DFT results

La4 Na2 O1 S11 Ta2 (P1, no. 1), under 3 GPa pressure; r²SCAN; longest distance from La to its first shell of neighbours: 3.236 Å; change in volume: -5.130 %
Ba1 S1 Se3 Sr5 Te2 (Cm, no. 8); HSE06; lowest optical phonon at the zone centre (negative if imaginary): 50.30 cm⁻¹
Ag1 Cu1 Mo3 Ti3 (R3, no. 146); HSE12; volume: 15 Å³/atom
Cd2 Cl1 I5 Mn1 (Cm, no. 8), +3% [100] uniaxial strain, lateral dimensions fixed; LDA+U; largest spin moment on one atom: 4.556 μB
Fe1 Mn1 P2 Zr1 (F222, no. 22); AM05; volume: 13 Å³/atom
orthorhombic cesium lead tribromide; PBEsol; energy of formation: -1.4 eV/atom
Al1 Cu2 Ta1 (P4/mmm, no. 123); PET-OMat-S (machine-learned potential); lowest optical phonon at the zone centre (negative if imaginary): 132.1 cm⁻¹
MoWO6 (P4/n); HSE06; volume: 14 Å³/atom